Calculated properties

crystal & system & method & remark & result \\
\hline
clean Co(0001) surface & surface Co atom (bonded to 9 Co, and to Ga of the adsorbate; level with the adsorbate-free surface's top heavy atom; one of 3 alike) beside reacted GaEt3 (split into C4H10Ga (on Co) and C2H5 (on Co)), coverage 1.19 per nm² & r2SCAN ΔSCF on r2SCAN+rVV10 geometries & its lab check passed, but had no case like this; other products may be lower; about the mean of a spin-split line & ΔBE(Co 2p3/2) vs. the substrate peak -0.10 eV; initial-state contribution to the substrate-referenced cobalt 2p3/2 binding-energy shift -0.13 eV; core-hole screening contribution to the Co 2p3/2 BE shift relative to the substrate signal 0.03 eV \\
clean CoSi2(111) with the surface stacking sequence Si/Co/Si & surface Co atom (bonded to 7 Si, and to Al of the adsorbate; 0.6 Å below the adsorbate-free surface's top heavy atom; one of 3 alike) beside reacted AlMe3 (split into CH3Al (on Co and Si) and 2 × CH3 (on Si)), coverage 0.91 per nm² & PBEsol ΔSCF on r2SCAN+rVV10 geometries & its lab check passed, but had no case like this; other products may be lower & ΔBE(Co 2p3/2) vs. the substrate peak -0.31 eV \\